Q: What does WC give for C₄CrMoW₂ (Pmm2, No. 25) (Pmm2 order with 22% unlike pairs)?
A: The atomic volume is 9.9 Å3/atom.

Task: estimate the DFT (PBE) result for InN₈ScY₆ (P2/m, No. 10) (remark: doubtful: it includes the strain energy of another functional's geometry).
Answer: formation enthalpy -1.47 eV per atom

Q: What does DFT (PBE) give for Ba₂LaO₆Sb (C2/m, No. 12)?
A: The formation enthalpy is -2.59 eV per atom.

Task: estimate the DFT (PBE) result for an isolated sheet of HfSe₂Te₂Zr (+6% uniaxial strain along a shortest lattice vector, other dimensions held).
Answer: valence band maximum below the vacuum level 5.13 eV

Q: What does DFT-LDA give for LiNbO2 (P63/mmc) (+3% biaxial strain in the (0001) plane)?
A: The lowest q = 0 optical phonon frequency ν_opt (minus sign if imaginary) is 70.91 cm-1.

Q: What does DFT (PBEsol) give for MoW (R3̄m, No. 166) (remark: without LO-TO splitting)?
A: The top zone-centre optical mode is 229 cm-1.

Task: estimate the optB88-vdW result for CoRu₂Sn (Pm3̄m, No. 221).
Answer: theoretical energy gap 0.00 eV

Task: estimate the PET-OMat-S (machine-learned potential) result for ScPb2TaS6 (Fm-3m).
Answer: atomic volume 23.6 Å3/atom

Q: What does r2SCAN meta-GGA give for an isolated sheet of CaH₂O₂ (+3% biaxial strain in its plane)?
A: The electron affinity is 0.81 eV.

Q: What does HSEsol give for GeC7 (P-43m) (-1% biaxial strain in the (001) plane)?
A: The theoretical Eg^dir is 3.285 eV.

Task: estimate the PBE+D3(BJ) result for Ga₂SeTe (P3̄m1, No. 164) (+2.4% biaxial strain in the (0001) plane).
Answer: atomic volume 28.1 Å3/atom

Task: estimate the SevenNet-0 (machine-learned potential) result for MnS₂ (Pa3̄, No. 205).
Answer: atomic volume 14.0 Å3/atom

Q: What does GLLB-SC give for Al₄GaInP₆ (C222, No. 21) (+0.75% uniaxial strain along [010]) (remark: doubtful)?
A: The me* is 0.38 m0.

Q: What does MACE-MPA-0 (machine-learned potential) give for As₂In₄PSb (Cm, No. 8) (-1.5% biaxial strain in the (001) plane)?
A: The energy difference ΔE with respect to the unstrained lattice is 2.935 meV/atom and the mean in-plane normal stress in the tension-positive convention is -1.040 GPa.

Task: estimate the DFT (PBE) result for Se₃W (Pm3̄m, No. 221) (remark: doubtful).
Answer: ⟨vF⟩ 5.330 10⁵ m/s

Task: estimate the GW (G0W0@PBE) result for AlO₄Ta (P4̄m2, No. 115).
Answer: theoretical energy gap 4.48 eV